ferroelectric orthorhombic HfO$_{2}$, nearest-neighbor F$_{\mathrm{O}}$–H$_{\mathrm{i}}$ pair, lowest formation energy configuration for each q / DD-r2SCAN (remark: not checked against measurements) / defect relaxation volume for q = 0 2.7 Å3 / biaxial strain coefficient of the formation energy, (001) plane, tensile strain positive, charge state q = 0 -8 meV/% / dE_f/dε (uniaxial stress ∥ [100], tensile ε > 0, q = 0) 11 meV/%
β-Si3N4 (space group P63/m), vacancy of Si, in its lowest form at each charge / HSE06 (remark: not checked against measurements) / Ω$_{rel}$ for q = -2 with E$_{F}$ at the valence-band maximum -1.2 Å3 / relaxation volume for q = -2, E$_{F}$ at the CBM -5.6 Å3 / linear strain dependence of the formation energy under in-plane biaxial tension on (001), defect charge -2, Fermi level pinned at the valence band edge 118 meV/% / strain derivative of the defect formation energy for uniaxial stress along [100] (tensile strain positive), charge state -2, E$_{F}$ at the VBM, minimum over defect orientations -36 meV/% / maximum strain derivative of the defect formation energy over orientations, uniaxial tension along [100], charge state -2, Fermi level at the VBM 98 meV/%
alpha-quartz SiO$_{2}$ (space group #154), nearest-neighbor H$_{\mathrm{i}}$–H$_{\mathrm{i}}$ pair, lowest formation energy configuration for each q / DD-r2SCAN (remark: not checked against measurements) / defect relaxation volume for q = 0 16.1 Å3 / biaxial strain coefficient of the formation energy, (001) plane, tensile strain positive, charge state q = 0 -69 meV/% / dE_f/dε for uniaxial stress ∥ [100] (ε > 0 in tension, q = 0, min. over orientations) -43 meV/% / highest slope of formation energy vs. tensile strain among defect orientations, uniaxial stress along [100], charge 0 -22 meV/%
diamond-cubic Ge (space group Fd-3m), interstitial B, in the lowest form on its migration path / r²SCAN (remark: a rival form or path lies close; this method missed its lab check) / Ω$_{rel}$ for q = +1 with E$_{F}$ at the valence-band maximum 18.8 Å3 / relaxation volume for q = +1, E$_{F}$ at the CBM 26.2 Å3
GaN (gallium nitride), Cr$_{\mathrm{Ga}}$, lowest formation energy configuration for each q / DD-r2SCAN (remark: not checked against measurements) / defect relaxation volume for q = 0 1.5 Å3 / biaxial strain coefficient of the formation energy, (001) plane, tensile strain positive, charge state q = 0 -68 meV/% / dE_f/dε for uniaxial stress ∥ [100] (ε > 0 in tension, q = 0, min. over orientations) -36 meV/% / highest slope of formation energy vs. tensile strain among defect orientations, uniaxial stress along [100], charge 0 -16 meV/%
Si, Ni$_{\mathrm{i}}$, lowest formation energy configuration for each q / DD-r2SCAN / defect relaxation volume for q = 0 4.4 Å3 / biaxial strain coefficient of the formation energy, (001) plane, tensile strain positive, charge state q = 0 -35 meV/% / dE_f/dε for uniaxial stress ∥ [110] (ε > 0 in tension, q = 0, min. over orientations) -24 meV/% / highest slope of formation energy vs. tensile strain among defect orientations, uniaxial stress along [110], charge 0 -8 meV/%
theta-Al$_{2}$O$_{3}$ (space group #12), nearest-neighbor V$_{\mathrm{O}}$–V$_{\mathrm{O}}$ pair, lowest formation energy configuration for each q / DD-r2SCAN (remark: not checked against measurements) / Ω$_{rel}$ for q = -1 with E$_{F}$ at the valence-band maximum -1.3 Å3 / relaxation volume for q = -1, E$_{F}$ at the CBM -8.5 Å3
fluorite-type CoSi$_{2}$ (space group #225), Zr$_{\mathrm{Co}}$ / RPBE (remark: not checked against measurements) / relaxation volume ΔV$_{rel}$ 17.6 Å3 / minimum dE_f/dε over defect orientations for biaxial tensile strain in the (001) plane -423 meV/% / biaxial strain coefficient of the defect formation energy ((001) plane, tensile positive), highest value over all orientations 0 meV/% / strain sensitivity of the defect formation energy under [100] uniaxial tensile stress, signed minimum over orientations -130 meV/% / strain sensitivity of the defect formation energy under [100] uniaxial tensile stress, signed maximum over orientations 130 meV/%
monoclinic InGaZnO$_{4}$ (indium gallium zinc oxide) (space group #10), In$_{\mathrm{Zn}}$, chemically ordered cations, lowest-energy relaxed structure in each charge state / HSE06 (remark: not checked against measurements) / Ω$_{rel}$ for q = +1 with E$_{F}$ at the valence-band maximum 8.8 Å3 / relaxation volume for q = +1, E$_{F}$ at the CBM 12.5 Å3 / linear strain dependence of the formation energy under in-plane biaxial tension on (001), defect charge +1, Fermi level pinned at the valence band edge 19 meV/% / first derivative of the defect formation energy with respect to tensile strain, [100] uniaxial stress, q = +1, Fermi level pinned at the top of the valence band -8 meV/%
α-quartz GeO$_{2}$ (space group #152), H$_{\mathrm{i}}$, in the energetically most favorable arrangement on its migration route / HSE06 (remark: a rival form or path lies close; not checked against measurements) / Ω$_{rel}$ for q = +1 with E$_{F}$ at the valence-band maximum -1.4 Å3 / relaxation volume for q = +1, E$_{F}$ at the CBM 7.5 Å3
W (space group Im-3m), Li on W's site / r²SCAN (remark: the same calculation in PBEsol missed its lab check) / relaxation volume ΔV$_{rel}$ -3.0 Å3 / strain derivative of the formation energy under tensile biaxial strain in the (110) plane 70 meV/% / dE_f/dε (uniaxial stress ∥ [100], tensile ε > 0) 28 meV/%
4H-SiC (space group #186), nearest-neighbor B$_{\mathrm{C}}$–V$_{\mathrm{C}}$ pair, lowest formation energy configuration for each q / DD-r2SCAN (remark: not checked against measurements) / defect relaxation volume for q = 0 3.5 Å3 / biaxial strain coefficient of the formation energy, (001) plane, tensile strain positive, charge state q = 0 -56 meV/% / dE_f/dε for uniaxial stress ∥ [100] (ε > 0 in tension, q = 0, min. over orientations) -64 meV/% / highest slope of formation energy vs. tensile strain among defect orientations, uniaxial stress along [100], charge 0 53 meV/%
C (space group Fd-3m), interstitial Be, in the lowest form on its migration path / PBEsol (remark: the same calculation in r2SCAN missed its lab check) / Ω$_{rel}$ for q = +2 with E$_{F}$ at the valence-band maximum 6.3 Å3 / relaxation volume for q = +2, E$_{F}$ at the CBM 7.9 Å3
beta-Ga$_{2}$O$_{3}$ (space group #12), nearest-neighbor F$_{\mathrm{O}}$–Li$_{\mathrm{Ga}}$ pair, lowest formation energy configuration for each q / DD-r2SCAN (remark: not checked against measurements) / defect relaxation volume for q = 0 1.4 Å3
GaAs (gallium arsenide), nearest-neighbor N$_{\mathrm{As}}$–V$_{\mathrm{As}}$ pair, lowest formation energy configuration for each q / HSE06 / Ω$_{rel}$ for q = +1 with E$_{F}$ at the valence-band maximum -36.2 Å3 / relaxation volume for q = +1, E$_{F}$ at the CBM -17.3 Å3 / lower bound over defect orientations of the formation energy change per unit tensile biaxial strain in the (001) plane, charge +1, Fermi level at VBM 113 meV/% / max. slope of formation energy vs. (001) biaxial tensile strain across orientational variants of the defect, q = +1, E$_{F}$ = VBM 262 meV/% / strain derivative of the defect formation energy for uniaxial stress along [110] (tensile strain positive), charge state +1, E$_{F}$ at the VBM, minimum over defect orientations 27 meV/% / maximum strain derivative of the defect formation energy over orientations, uniaxial tension along [110], charge state +1, Fermi level at the VBM 188 meV/%
hafnon (HfSiO$_{4}$), Y$_{\mathrm{Hf}}$, lowest formation energy configuration for each q / HSE06 (remark: not checked against measurements) / Ω$_{rel}$ for q = -1 with E$_{F}$ at the valence-band maximum 9.0 Å3 / relaxation volume for q = -1, E$_{F}$ at the CBM 5.1 Å3 / linear strain dependence of the formation energy under in-plane biaxial tension on (001), defect charge -1, Fermi level pinned at the valence band edge -175 meV/% / first derivative of the defect formation energy with respect to tensile strain, [100] uniaxial stress, q = -1, Fermi level pinned at the top of the valence band -83 meV/%
AlN (aluminum nitride), vanadium interstitial, in the energetically most favorable arrangement on its migration route / HSE06 (remark: depends on the cell's size; a rival form or path lies close; not checked against measurements) / Ω$_{rel}$ for q = +2 with E$_{F}$ at the valence-band maximum 10.3 Å3 / relaxation volume for q = +2, E$_{F}$ at the CBM 24.3 Å3
bixbyite Sc$_{2}$O$_{3}$, Zr$_{\mathrm{Sc}}$, lowest formation energy configuration for each q / r²SCAN (remark: not checked against measurements) / Ω$_{rel}$ for q = -1 with E$_{F}$ at the valence-band maximum 6.3 Å3 / relaxation volume for q = -1, E$_{F}$ at the CBM 5.0 Å3 / lower bound over defect orientations of the formation energy change per unit tensile biaxial strain in the (001) plane, charge -1, Fermi level at VBM -83 meV/% / max. slope of formation energy vs. (001) biaxial tensile strain across orientational variants of the defect, q = -1, E$_{F}$ = VBM -73 meV/% / strain derivative of the defect formation energy for uniaxial stress along [110] (tensile strain positive), charge state -1, E$_{F}$ at the VBM, minimum over defect orientations -57 meV/% / maximum strain derivative of the defect formation energy over orientations, uniaxial tension along [110], charge state -1, Fermi level at the VBM -6 meV/%
θ-TaN (space group #187), Li$_{\mathrm{Ta}}$ / r²SCAN (remark: not checked against measurements) / relaxation volume ΔV$_{rel}$ -2.1 Å3 / site-projected magnetic moment at the solute, μ$_{solute}$ 0.1 μ_B / total magnetization change on defect formation 2.6 μ_B / strain derivative of the formation energy under tensile biaxial strain in the (001) plane -27 meV/% / dE_f/dε (uniaxial stress ∥ [100], tensile ε > 0) -9 meV/%
cubic BAs (space group #216), nearest-neighbor C$_{\mathrm{As}}$–H$_{\mathrm{i}}$ pair, lowest formation energy configuration for each q / HSE06 (remark: not checked against measurements) / Ω$_{rel}$ for q = -1 with E$_{F}$ at the valence-band maximum -7.1 Å3 / relaxation volume for q = -1, E$_{F}$ at the CBM -6.0 Å3 / linear strain dependence of the formation energy under in-plane biaxial tension on (001), defect charge -1, Fermi level pinned at the valence band edge 98 meV/% / strain derivative of the defect formation energy for uniaxial stress along [110] (tensile strain positive), charge state -1, E$_{F}$ at the VBM, minimum over defect orientations -27 meV/% / maximum strain derivative of the defect formation energy over orientations, uniaxial tension along [110], charge state -1, Fermi level at the VBM 124 meV/%
MgO (space group Fm-3m), interstitial H next to interstitial H, in its lowest form at each charge / DD-r2SCAN (remark: not checked against measurements) / defect relaxation volume for q = 0 12.7 Å3 / biaxial strain coefficient of the formation energy, (001) plane, tensile strain positive, charge state q = 0 -201 meV/% / dE_f/dε for uniaxial stress ∥ [110] (ε > 0 in tension, q = 0, min. over orientations) -122 meV/% / highest slope of formation energy vs. tensile strain among defect orientations, uniaxial stress along [110], charge 0 -67 meV/%
zinc-blende SiGe (space group F-43m), Mn on Si's site, an ordered alloy, in its lowest form at each charge / HSE06 (remark: not checked against measurements) / Ω$_{rel}$ for q = -2 with E$_{F}$ at the valence-band maximum 8.8 Å3 / relaxation volume for q = -2, E$_{F}$ at the CBM 14.5 Å3 / linear strain dependence of the formation energy under in-plane biaxial tension on (001), defect charge -2, Fermi level pinned at the valence band edge -61 meV/% / first derivative of the defect formation energy with respect to tensile strain, [110] uniaxial stress, q = -2, Fermi level pinned at the top of the valence band -29 meV/%
Ni, Pd$_{\mathrm{Ni}}$ / RPBE (remark: this method missed its lab check) / relaxation volume ΔV$_{rel}$ 5.2 Å3 / strain derivative of the formation energy under tensile biaxial strain in the (111) plane -83 meV/% / dE_f/dε (uniaxial stress ∥ [100], tensile ε > 0) -17 meV/%
CuAu-I ordered In$_{0.5}$Ga$_{0.5}$As (space group #115), As$_{\mathrm{Ga}}$, ordered alloy, lowest-energy configuration for each charge state / HSE06 (remark: not checked against measurements) / Ω$_{rel}$ for q = +1 with E$_{F}$ at the valence-band maximum 9.4 Å3 / relaxation volume for q = +1, E$_{F}$ at the CBM 26.1 Å3 / linear strain dependence of the formation energy under in-plane biaxial tension on (001), defect charge +1, Fermi level pinned at the valence band edge -79 meV/% / dE_f/dε under uniaxial stress ∥ [100] (tetragonal setting, tensile ε > 0, charge state +1, E$_{F}$ = E$_{VBM}$) -39 meV/%